DFT results

## SrCo₂NbN₃ (space group Cmcm)
r2SCAN results
formation energy: -0.7 eV/atom

## VCr₂C (space group Cmcm)
r2SCAN results
volume: 10 Å³/atom